According to PBEsol, MnNiIrSn (space group Pmmm) has a B$_{0}$ of 191 GPa. At the PET-MAD-S 1.6 (machine-learned potential) level, Ca$_{4}$P$_{2}$IBr (space group P2/m) shows a B$_{0}$ of 36 GPa. According to SevenNet-0 (machine-learned potential), ZnIn$_{2}$SeS$_{3}$ (space group Cm) has a B$_{0}$ of 30 GPa. According to PET-MAD-S 1.6 (machine-learned potential), CsScCdCl$_{6}$ (space group P312) has a B$_{0}$ of 18 GPa. At the PBEsol level, MgSn4Se5 (space group C2/m) shows a B$_{0}$ of 55 GPa. At the PBEsol level, ordered Zr$_{0.25}$Ti$_{0.75}$ (space group Pm-3m) shows a B$_{0}$ of 109 GPa. According to PBEsol, TiAlGe (space group P-62m) has a B$_{0}$ of 121 GPa. At the HSE12s level, MoRu3Al2 (space group P4/mmm) shows a B$_{0}$ of 254 GPa. At the PBEsol level, Hg$_{7}$S$_{5}$Se$_{2}$ (space group R3m) shows a B$_{0}$ of 57 GPa. According to MACE-MPA-0 (machine-learned potential), CdInGaSiO6 (space group R3) has a B$_{0}$ of 170 GPa. At the HSE06 level, SrIrZn (space group P-6m2) shows a B$_{0}$ of 68 GPa. According to PET-MAD-S 1.6 (machine-learned potential), MgIn2Te4 (space group P-42m) has a B$_{0}$ of 27 GPa.